Computed values

compound; symmetry; case; method; remark; result
C1 Sn1 Y2(11-20) slab; R-3m, #166; 3.6 Å film; r²SCAN+D3(BJ); -; electronic density of states near the Fermi level (within about 0.2 eV) 0.458 states/eV per atom
PtPd3Cu3; R-3; -; EAM (force field); -; volume per atom 13.4 Å³ per atom
Fe5CoNi4; -; (110) film, about 8 Å thick ({310} on the underlying tetragonal axes); v2-sregTM; -; E_vac − E_F 4.33 eV
Au1 Si2 Y2; P4/mbm, #127; -; DFT-HSE06; -; theoretical electronic band gap 0.00 eV
Pt1 Rh3; I4/mmm, #139; -; DFT-r2SCAN; -; Debye temperature from elastic constants 430.6 K
Ag5Cu; Amm2; -; r²SCAN+SOC; -; electronic density of states near the Fermi level (within about 0.4 eV) 0.269 states/eV per atom
digallium pentatelluride; I4/m, #87; point defect Nb_{Ga}, 25% Nb; TASK; -; "total magnetization of the cell 1.995 μB; largest single-site spin moment (m_max) 1.626 μB"
Bi1 F1 O2 Pb1; P21/m, #11; point defect V_{F}^0, 30-atom cell, from the pure elements; r²SCAN+rVV10; -; defect formation energy 4.97 eV
Ag6TaNbS8; P-4m2; neutral Cu interstitial, 32-atom cell, from the pure elements; MACE-MPA-0 (machine-learned potential); -; defect formation energy 0.23 eV
YScAu2Ga2; -; (11-20) film, about 9 Å thick, with Cu for the outermost Au; HISS+SOC; -; electronic density of states near the Fermi level (within about 0.2 eV) 0.328 states/eV per atom
Ge1 Rh3 Y2; R-3m, #166; point defect Si_{Ge}, 1 in 4; DFT-HSE06; -; electronic density of states near the Fermi level (within about 0.4 eV) 0.396 states/eV per atom
PtPdNi2; -; (11-20) film, about 8 Å thick, with Zn for the outermost Pd; DFT-r2SCAN; -; theoretical electronic band gap 0.00 eV
ordered CsMgZn3As1.5P1.5; C2, #5; -; mBJ; -; direction-averaged hole mass m_h (harmonic mean) 0.485 m₀
2H-BaNiO3; P63/mmc; Mg substituting for Ni, 1 in 6; vdW-DF; -; "total magnetization of the cell 2 μB; largest single-site spin moment (m_max) 0.210 μB"
ordered Cd0.75Zn0.25S; P3m1, #156; point defect V_{Cd}^0 (site 1 of 6), 48-atom cell, from the pure elements; MACE-MPA-0 (machine-learned potential); -; defect formation energy 3.00 eV
ordered ZrBr0.5Cl1.5I2; P1, #1; -; rev-vdW-DF2; -; heat of formation -1.59 eV per atom
Ti2TaRu6Al3; P-3m1; neutral Ru vacancy (next to 4 Al and 4 Ti), 36-atom cell; DFT (LDA); -; electronic density of states near the Fermi level (within about 0.4 eV) 0.609 states/eV per atom
MAX-phase niobium gallium carbide; -; point defect Br_{C}, 1 in 8; HISS; -; electronic density of states near the Fermi level (within about 0.4 eV) 0.348 states/eV per atom
Cs4 F3 H1; Pm-3m, #221; point defect V_{H}^0, 32-atom cell, from the pure elements; SCAN+rVV10; doubtful: it includes the strain energy of another functional's geometry; defect formation energy 1.03 eV
Au1 Br6 Cs2 Cu1; I4/mmm, #139; point defect Rb_{Cs}, 1 in 8; HISS; -; "theoretical largest energy gap near the Fermi level 2.247 eV; theoretical electronic gap between occupied and empty levels 1.955 eV"
Pt4 Se5 Te5 Ti1; P3m1, #156; point defect Ti_{i}^0, 45-atom cell; HISS; -; "total magnetization of the cell 3.276 μB; largest single-site spin moment (m_max) 1.516 μB"
MgHf2Ir3; P4/mmm; (101) surface, 9.0 Å film; r²SCAN+SOC; doubtful: it includes the strain energy of another functional's geometry; surface energy σ 2.44 J m-2
ordered Hf0.5Zr0.5TaTe4; P-3m1, #164; point defect I_{Te} (site 1 of 4), 1 in 24; SG4; -; electronic density of states near the Fermi level (within about 0.4 eV) 0.499 states/eV per atom
Ag1 Au1 In4; P4/mmm, #123; point defect V_{Au}^0, 24-atom cell, from the pure elements; DFT-HSE06; doubtful: it includes the strain energy of another functional's geometry; defect formation energy 1.22 eV